RPBE gives a (0 0 1)-oriented wolframite-type ScTaO4 surface (5.1 Å thick layer) an E_vac − E_CBM of 3.6 eV.
PBE gives a film with its surfaces parallel to the (110) planes of CsI (roughly 10 angstroms thick) an E_vac − E_CBM of 1.6 eV.
PBEsol gives the (11-20) surface of Mg2AsI (space group R3m) (4.4 Å film) an E_vac − E_CBM of 3.4 eV.
HSE06 gives the (1 1 0) surface of cubic diamond (C) (slab thickness 11.4 Å, H-passivated) an E_vac − E_CBM of 0.9 eV.